When an ordered monolayer of the sulfonic acid C4H10O3S (R-SO3H → RSO3* + ½ H2, R = butyl) on Ag(111) (clean surface) (3.97 molecules per nm², 2 per cell) is calculated with rev-vdW-DF2 (remark: this kind of calculation missed its lab check; such tilts were far too large), the average tail tilt angle from the surface normal is 44.5 °.
We ran RPBE on r2SCAN+rVV10 geometries on isolated Hf atom on defective free-standing ML 1T-SnS₂ (one V_S, upper S sublayer) (remark: not checked against measurements; may not be converged; the highest hop lies on one face, not in the crossing; a lower state that displaces an atom of the sheet isn't counted) and found that its through-plane migration barrier across the sheet from the deepest site is 2.74 eV.